Calculated properties

At the HSE06 hybrid DFT level, triclinic Au4SiGeO6 (P1) (remark: doubtful: it includes the strain energy of another functional's geometry) shows a formation energy referenced to the Cc phases of Au2GeO3 and Au2SiO3 of 2.062 meV atom⁻¹.